Crystal & Symmetry & Case & Functional & Remark & Result & measured \\
\hline
AlGa3P4 (aluminum gallium phosphide) & P-43m & +1.5% equibiaxial strain in (001) & PBE+D3(BJ) & - & energy difference ΔE with respect to the unstrained lattice 3.655 meV atom⁻¹; mean in-plane stress σ∥ (positive = tensile) 1.907 GPa & - \\
ScNbPSe2 & R3m & - & optB88-vdW & - & density of states within about 0.2 eV of the Fermi energy 0.464 states/eV per atom & - \\
NaAgF2 (sodium silver fluoride) & P4/mmm & - & DFT (PBEsol) & - & εs 8.6 & - \\
Sn2Si4C5Ge & P3m1 & +3.6% biaxial strain in the (10-10) plane & PBEsol+D3(BJ) & - & density of states within about 0.4 eV of the Fermi energy 0.148 states/eV per atom & - \\
Mn2FeTe3 & R32 & -2.25% biaxial strain in the (0001) plane & DFT (LDA) & - & magnetic moment per atom 1.52 Bohr magnetons per atom & - \\
Mn5In3B (manganese indium boride) & P63/mcm & - & DFT (PBE) & - & magnetic moment per atom 1.61 Bohr magnetons per atom & - \\
WMoIrPt intermetallic & Pmm2 & - & SevenNet-0 (machine-learned potential) & - & cell volume per atom 15.4 Å³/atom & - \\
MgZn3O4 (magnesium zinc oxide) & P3m1 & +0.8% equibiaxial strain in (0001) & GLLB-SC & - & electron effective mass m* 0.29 m_0 & - \\
Mg4ZrSnO8 (magnesium zirconium tin oxide) & P2/m & +4.5% equibiaxial strain in (001) & DFT (r2SCAN) & - & maximum first-shell Mg–neighbour separation r_max 2.542 Å; strain component in the direction normal to (001) -2.923 % & - \\
Ruddlesden–Popper Sr3Ti2O7 & - & - & hybrid DFT (HSE06) & - & calculated smallest valence-to-conduction band gap at the same k-point 3.621 eV & - \\
YScAlN3 (yttrium scandium aluminum nitride) & Imm2 & - & DFT (PBE) & - & formation energy -1.48 eV atom⁻¹ & - \\
InGaAl4N6 & P3m1 & - & DFT (PBEsol) & - & cell volume per atom 11.4 Å³/atom & - \\
Sn2Pb6Se5Te3 & Pm & - & r2SCAN+rVV10 & doubtful & electron effective mass m* 0.16 m_0 & - \\
Sm6Co2Ga intermetallic & Immm & - & DFT (PBE) & 4f levels left out & calculated band gap on the k-point mesh, which may exceed the true gap (0 if below 0.1 eV) 0.00 eV & - \\
CdPbSSe & R3m & - & DFT (LDA) & without LO-TO splitting & highest phonon wavenumber at q = 0 (without LO–TO splitting) 262 1/cm & - \\
La4Si3O12 & R-3 & - & DFT (PBE) & - & formation energy -3.06 eV atom⁻¹ & - \\
Bi3O4 & - & sheet & DFT (LDA) & - & density of states within about 0.2 eV of the Fermi energy 0.167 states/eV per atom & - \\
tellurium-I & - & +3.6% strain applied along the [0001] axis & DFT (PBE) & - & lowest optical phonon frequency at Γ (imaginary shown as negative) 77.38 1/cm & - \\
Rb2PbSnBr6 & P4/mmm & - & PET-OMat-S+D3(BJ) (machine-learned potential) & - & cell volume per atom 40.1 Å³/atom & - \\
MoGeC2 & P3m1 & - & PET-OMAD-S (machine-learned potential) & - & compression modulus 200 GPa & - \\
MgO & Fm-3m & +1% uniaxial strain along [111] & DFT (PBEsol) & - & hole effective mass (harmonic mean over directions) 0.866 m_0; energy difference ΔE with respect to the unstrained lattice 0.888 meV atom⁻¹; applied uniaxial stress (σ > 0 for tension) 3.359 GPa & - \\
tetragonal NaNbO3 & P4/mbm & +1% biaxial strain in the (100) plane & DFT (LDA) & - & calculated VBM–CBM gap 1.49 eV & unstrained NaNbO3 (Pbcm): band gap = 3.48 eV \\
scandium(III) oxide & R-3c & - & DFT (PBE) & - & calculated VBM–CBM gap 4.24 eV & Sc2O3 (Ia-3): band gap = 6.0 eV (approximate) \\
Ta2W2MoN5 (tantalum tungsten molybdenum nitride) & P3m1 & +0.8% equibiaxial strain in (0001) & PET-MAD-S 1.6 (machine-learned potential) & - & cell volume per atom 10.5 Å³/atom & - \\